a-GaZnO (Ga:Zn = 2:1), O atom (bonded to 2 Ga and 1 Zn; 3.66 Å from the defect) at an O vacancy holding one H (charge +1; as H on metal; the missing O was bonded to 3 Ga; nearest metals Ga at 1.6 Å, Ga at 2.7 Å, Ga at 3.2 Å, Ga at 3.4 Å and Zn at 3.4 Å)
functional: HSE06 on r2SCAN geometries
remark: such values missed their lab check; a learned potential made the glass; the sign means little, as η is near 1
quadrupole coupling C_Q of ¹⁷O: 4.80 MHz

aluminum arsenide (space group F-43m, cubic), Be substituting for Al at the As core of a 90° Shockley partial, Burgers vector 1/6⟨112⟩, line along ⟨110⟩, glide plane (111), core structure: glide set, with the double-period reconstruction, one defect per 16.1 Å of line
functional: DFT (r2SCAN)
remark: this method missed its lab check in Si; includes the potential of a charged line, which depends on the cell
binding energy to the dislocation (positive if they attract, charge -1): 0.55 eV

gas-phase protolysis Co(EtCp)2 + HCl → Co(EtCp)Cl + EtCpH, EtCpH: 1-ethylcyclopentadiene
functional: PW6B95-D3(BJ)//ωB97X-D3(BJ)
remark: the same calculation in ωB97M-V missed its lab check on activation energies; DFT didn't confirm the whole path
transition-state enthalpy at 298 K (relative to the separated reactants, doublet path, step 2 of 2): 76.0 kJ/mol

hydroxylated α-Al2O3(0001), with 15.3 bridging OH per nm², surface O atom (bonded to H and 2 Al, and to Al of the adsorbate; 0.1 Å above the adsorbate-free surface's top heavy atom) beside the adsorbed product of the step O-H* + O-AlMe2* → (O)2AlMe* + CH4 (earlier: AlMe3 monomer binds at O-H and loses Me as CH4), coverage 0.73 per nm²
functional: r2SCAN ΔSCF on r2SCAN+rVV10 geometries
remark: its lab check passed, but had no case like this; the product may have lower forms
core-level O 1s binding energy (from the vacuum level of the adsorbate-free surface, calibrated to one measured line): 537.23 eV
core-level O 1s binding-energy shift (relative to the substrate's own line): 2.99 eV
initial-state part of the O 1s shift (relative to the substrate's own line): 2.20 eV
final-state (screening) part of the O 1s shift (relative to the substrate's own line): 0.79 eV

clean Ru(0001), band of the up-and-down vibration of H bonded to three Ru (one mode per cell) at the reacting site after the step Pt(MeCp)Me3 → C9H15Pt* + H* (Pt(MeCp)Me3 dissociates at a C-H bond of the ring's methyl), slab model with a cell area of 1.0 nm²
functional: rev-vdW-DF2
remark: not checked against measurements; the product may have lower forms
infrared intensity (per cell, field normal to the surface): 0.1 km/mol

H_i close to the Si(001)–Si2N2O boundary, 0.4 Å inside a-Si2N2O from interface 2, N coordination number 1 (q = +1) and 1 (q = -1)
functional: hybrid DFT (HSE06)
remark: one site in one model; the H stays a proton, with its electrons on the stack's own atoms; this method missed its lab check
isotropic Si-29 hyperfine coupling of the atom with the most spin (charge state 0): -261.3 MHz

beta-Ga2O3 (space group C2/m), C on O's site next to Mg on Ga's site, charge +2, spin 1/2, on the O site with 3 Ga at a mean 1.91 Å and the Ga site with 6 O at a mean 2.00 Å, about C1 symmetry, nucleus: Ga with 3 O at 1.81 to 1.86 Å and 1 C at 2.01 Å, 2.01 Å from the atom with the most spin
functional: hybrid DFT (HSE06)
remark: the isotropic part lacks core polarization
isotropic ⁶⁹Ga hyperfine coupling a: 62.8 MHz
axial ⁶⁹Ga hyperfine coupling b (A∥ = a + 2b): 15.3 MHz

α-quartz GeO2 (space group P3121), Al on Ge's site, charge +1, spin 1, about C2 symmetry, nucleus: O with 1 Al at 1.68 Å and 1 Ge at 1.72 Å, 2.72 Å from the atom with the most spin, mean of 2 alike
functional: r2SCAN on HSE06 geometries
remark: in a test radical the isotropic part was over 25% off the all-electron value
isotropic ¹⁷O hyperfine coupling a: -8.53 MHz
axial ¹⁷O hyperfine coupling b (A∥ = a + 2b): -6.51 MHz

bare (-111) surface of monoclinic ZrO2, reaction Zr(SCH3)* + CH3SH(g) → Zr(SCH3)2* + H* (on O) at a top Zr atom (originally bonded to 6 O), in-plane supercell area: 1.33 nm2
functional: r2SCAN+rVV10
remark: not checked against measurements; a state may be metastable
reaction energy of the ligand's uptake: -1.35 eV

Cu replacing Si at the (103)[010] STGB in C11b MoSi2, 1 solute atom per 0.99 nm²
functional: DFT-PBEsol
remark: not checked against measurements
Rice-Wang change in the work of separation per solute atom (negative if embrittling) (solute at its most stable site on either fracture surface): 0.92 eV

zinc-blende SiGe (space group F-43m), C on Si's site next to a vacancy of Ge, an ordered alloy, net spin 1 μB at charge -1 and 0 μB at charge -2
functional: DD-r2SCAN
remark: the same atoms are lower as another defect; from an extrapolated curve; such barriers missed their lab check, and real ones can be far lower
classical capture barrier from the configuration-coordinate curves (hole capture at charge -2): 0.72 eV

interstitial H near the interface of pseudomorphic In0.5Ga0.5P on GaAs(001), 4.2 Å into the GaAs from interface 1, bonded to 1 As + 1 Ga at charge +1, bonded to 1 Ga at charge -1
functional: hybrid DFT (HSE06)
remark: one site in one model
net spin moment (charge state -1): 0.00 μB
length of the H atom's shortest bond, to Ga (charge state -1): 1.670 Å
intrinsic atomic orbital (IAO) charge of the H atom (charge state -1): -0.19 e

amorphous In-Ga-Zn oxide (In:Ga:Zn = 5:1:6), O atom (bonded to 1 In and 2 Zn; 3.83 Å from the defect) at an O vacancy (charge 0; the missing O was bonded to 1 In and 3 Zn; nearest metals In at 1.8 Å, Zn at 1.9 Å, Zn at 2.1 Å, Zn at 2.7 Å and Zn at 3.7 Å)
functional: DFT (r2SCAN)
remark: not checked against measurements; a learned potential made the glass; with the core hole its sign may differ
initial-state O 1s binding-energy shift (relative to its element's mean in the defect-free film): -0.42 eV
initial-state O 1s binding-energy shift (relative to the same atom without the defect): -0.10 eV

4H-silicon carbide (space group P6_3mc, hexagonal), F-on-C substitution neighboring a Mg-on-Si substitution, 4H polytype, +1 charge state, Si site with 4 C neighbors at 1.88–1.89 Å and C site with 4 Si neighbors at 1.88–1.90 Å
functional: DFT (r2SCAN)
Bader charge of Si (one atom 2.5 Å from the defect's centre): 2.78 e
Bader charge of C (mean over 2 atoms 2.5 Å from the defect's centre): -2.75 e
Bader charge of C (one atom 2.6 Å from the defect's centre): -2.74 e
Bader charge of Si (mean over 2 atoms 2.7 Å from the defect's centre): 2.66 e
Bader charge of C (one atom 2.8 Å from the defect's centre): -2.73 e
Bader charge of C (one atom 3.3 Å from the defect's centre): -2.73 e

a-GaZnO (Ga:Zn = 1:2), O atom (bonded to 1 Ga and 2 Zn; 2.92 Å from the defect) at an O vacancy holding one H (charge +1; as H on metal; the missing O was bonded to 1 Ga and 2 Zn; nearest metals Ga at 1.8 Å, Zn at 1.9 Å, Zn at 2.6 Å, Zn at 3.4 Å and Ga at 3.4 Å)
functional: LAK on r2SCAN geometries
remark: such values missed their lab check; a learned potential made the glass
quadrupole coupling C_Q of ¹⁷O: 4.89 MHz

monoclinic ZrO2 (space group P21/c), C on O's site next to Nb on Zr's site, charge -2, spin 1/2, on the O site with 4 Zr at a mean 2.21 Å, about C1 symmetry, nucleus: O with 2 Zr at 2.05 to 2.12 Å and 1 Nb at 2.10 Å, 2.1 Å from the atom with the most spin
functional: PBEsol on HSE06 geometries
isotropic ¹⁷O hyperfine coupling a: 4.29 MHz
axial ¹⁷O hyperfine coupling b (A∥ = a + 2b): -1.55 MHz
quadrupole coupling eQVzz/h of ¹⁷O: -1.49 MHz
net spin on the atom (in its Voronoi cell): 0.031 electrons

α-cristobalite SiO2(101) with 4.9 single silanols per nm², etch step (*NH)SiF2(CH3) + HF(g) + NH3(g) → *NH2 + NH3(g) + SiF3(CH3)(g) (HF breaking the last Si-N back bond, with NH3 as the proton's relay), 1.63 nm² cell
functional: RPBE//r2SCAN+rVV10
remark: r2SCAN+rVV10 missed its lab check on barriers; a lower path may exist; a proton is already shared or passed in the adsorbed state
activation barrier (from the adsorbed state): 0.53 eV

Hf0.5Zr0.5O2, polar orthorhombic Pca21 structure, O sublattice 3.12% vacant with no charge compensation, Hf16Zr16O62 SQS (one configuration), (111) film strained biaxially by 0%, collective polarization reversal, anions crossing the cation planes, Pbcm-mediated
functional: r2SCAN+rVV10
remark: not checked against measurements
switching barrier: 135.0 meV per formula unit
energy of the reversed state relative to the start, with the dopants left in place: 1.0 meV per formula unit
spontaneous polarization (half the charge switched along c): 65.4 μC/cm²
spontaneous polarization (normal to the film): 38.3 μC/cm²

a-InGaZnO4 cooled at a rate of 270 × 10¹² K/s, Zn atom (bonded to 4 O; 3.52 Å from the defect) at an O vacancy with one H 4.6 Å away (charge +1; as H on metal; the missing O was bonded to 1 In and 3 Zn; the metals nearest to the vacant site are Zn at 1.9 Å, Zn at 2.3 Å, In at 2.6 Å, Zn at 2.9 Å and Ga at 3.2 Å)
functional: DFT (r2SCAN)
remark: not checked against measurements; a learned potential made the glass; includes a lasting rearrangement of the glass; without the cell's charged background, about 0.2 eV higher per unit of positive charge; with the core hole its sign may differ
initial-state Zn 1s binding-energy shift (relative to its element's mean in the defect-free film): -0.42 eV
initial-state Zn 1s binding-energy shift (relative to the same atom without the defect): -0.16 eV

adsorbed layer of atomic hydrogen on the Si-terminated ZrSi2(021) surface, axes c < a < b, 9.8 H atoms/nm²
functional: RPBE on rescaled rev-vdW-DF2 geometries
remark: the same calculation in rev-vdW-DF2 missed its lab check on pure metals
mean adsorption energy per H atom (H taken from gaseous ½ H2, negative if exothermic): -0.06 eV

bare monoclinic HfO2(001), N atom (in H7NSi3; bonded to 3 Si) of reacted trisilylamine (split into H8NSi3 (on Hf and O) and H (on Hf)), coverage 0.95 per nm²
functional: HSE06 ΔSCF on r2SCAN+rVV10 geometries
remark: its lab check passed, but had no case like this; the surface is metastable, as it has a lower form; other products may be lower
core-level N 1s binding energy (from the vacuum level of the adsorbate-free surface, calibrated to one measured line): 403.13 eV

a-InZnO (In:Zn = 2:1), O atom (bonded to 3 In and 1 Zn; 2.75 Å from the defect) at an O vacancy with one H 3.8 Å away (charge -1; as H on metal; the missing O was bonded to 3 In and 1 Zn; the metals nearest to the vacant site are Zn at 1.8 Å, In at 1.8 Å, In at 2.2 Å, Zn at 2.9 Å and In at 3.2 Å)
functional: LAK on r2SCAN geometries
remark: such values missed their lab check; a learned potential made the glass; it may ionize in a larger cell; metals trap two of the electrons, and in HSE06 such forms are almost never as stable as charge +1
quadrupole coupling C_Q of ¹⁷O: -1.75 MHz

gas-phase oxidative addition Ru(Me-amd)2(CO) + HI → RuH(Me-amd)2I(CO), Me-amd: N,N'-dimethylacetamidinate
functional: ωB97X-D3(BJ)
transition-state entropy at 298 K and 1 bar (relative to the separated reactants, singlet path, step 2 of 2): -164.8 J/(mol K)
zero-point contribution to the transition-state enthalpy (relative to the separated reactants, singlet path, step 2 of 2): 9.0 kJ/mol

H diffusion along the coincidence interface of Rh(111) with bcc Ta(110), CSL-type match of 6:5 surface cells, in-plane rotation 19.5°, Ta strain -0.4% and -2.4%
functional: DFT (r2SCAN)
remark: this method missed its lab check; an idealized interface; metastable, as the host can rebuild around the defect; the defect probably lies lower away from the interface
activation energy including any defect formation (along [-101]): 0.45 eV
activation energy including any defect formation (along [1-21]): 0.45 eV
activation energy in the easiest direction minus the bulk's: 0.08 eV
activation energy in the easiest direction minus the bulk's, plus the segregation energy: -0.07 eV

IrF6* + Zn* → IrF5* + ZnF* over Ir(111) at an Zn precoverage of 15.5 per nm², periodic surface cell of 1.03 square nanometres
functional: RPBE//rev-vdW-DF2
remark: the path may rise further; a lower minimum lies just before the saddle; only an estimate, as no saddle converged; further bonds break past the saddle; the top lies below the separated reactants or products
activation barrier from the separately adsorbed reactants: -0.18 eV

clean Pd(111), ordered monolayer of the amine C18H39N (R-NH2 → RNH2*, R = octadecyl), areal density 4.36 nm⁻², 2-molecule supercell
functional: optB88-vdW on rev-vdW-DF2 geometries
remark: not checked against measurements; r2SCAN+rVV10's magnetism here may be an artefact; noisy by about 0.05 eV
work function of the uncoated surface: 5.58 eV

Si dangling bond (backed by three C) with added OH near the interface of nitrided SiO2 on the polar faces of 4H-SiC, interface 1 of nitrided SiO2 on Si-face 4H-SiC (0001), 0.7 Å into the 4H-SiC
functional: HISS
remark: one site in one model; the site was built around H, so may be tight; a lower structure may be missing; its depth differs with its charge; not checked against measurements
binding energy (positive if bound) relative to a free OH radical (charge 0 before and after): 5.44 eV
binding energy (positive if bound) relative to a free OH radical (Fermi level at the VBM of 4H-SiC): 3.62 eV
binding energy (positive if bound) relative to a free OH radical (Fermi level at mid-gap of 4H-SiC): 5.44 eV
binding energy (positive if bound) relative to a free OH radical (Fermi level at the CBM of 4H-SiC): 5.08 eV

monoclinic (P21/c) Hf0.5Zr0.5O2 with C on 3.12% of the anion sites and compensating vacancies on 3.12% of the O sites, stress-free, one quasi-random Hf16Zr16C2O60 cell
functional: r2SCAN+rVV10
mean Bader charge of Hf: 2.70 e
mean Bader charge of Zr: 2.62 e
mean Bader charge of O: -1.35 e
mean Bader charge of C: -1.94 e

silicon (space group Fd-3m, cubic), niobium on the silicon site at the undissociated screw dislocation, Burgers vector 1/2⟨110⟩, line along ⟨110⟩, core structure: glide set, reconstructed with a double period, one defect per 15.4 Å of line
functional: HSE06 on r2SCAN geometries
remark: not checked against measurements
most stable charge state (at the core, Fermi level at mid-gap): 0.00 e
most stable charge state (in the bulk, Fermi level at mid-gap): 0.00 e
transition level above the bulk valence band (+1/0, in the bulk): 0.40 eV
transition level above the bulk valence band (0/-1, in the bulk): 0.66 eV

zinc-blende GaAs (space group F-43m), Si on Ga's site next to Zn on Ga's site, charge 0, Cs symmetry
functional: HSE06 at r2SCAN's lattice
mean distance from Si to 4 As neighbours (for the defect's Si, 64-site cell, one k-point): 2.389 Å

InP (space group F-43m) doped with 3.1×10²⁰ cm⁻³ Al occupying 1.56% of the In sublattice, without spin-orbit coupling, r2SCAN+rVV10 cell size and shape kept as before doping, periodically spaced neutral dopants
functional: DFT (r2SCAN)
remark: the same calculation in HSE06 missed its lab check
computed change in the band gap on doping (between the host-like band edges): 0.015 eV

MgZn7Se8 (space group F-43m), H on Se's site, an ordered alloy, on the 16e site with 3 Zn + 1 Mg neighbours at a mean 2.47 Å
functional: r2SCAN with HSE06 band edges
remark: the host's gap may be too narrow; this method missed its lab check
transition level above valence band (+1/-1): 2.02 eV
transition level below conduction band (+1/-1): 0.48 eV